Calculated properties

compound & system & functional & remark & r_min(Au–Ge), charge state q = +1 [Å] & r_min(Au–Ge), charge state q = 0 [Å] & r_min(Au–Se), charge state q = -1 [Å] \\
\hline
orthorhombic germanium(II) selenide & Au at an interstitial site (Au_i) & HSE06 hybrid DFT & this charge state isn't settled & 2.40 & 2.41 & 2.48 \\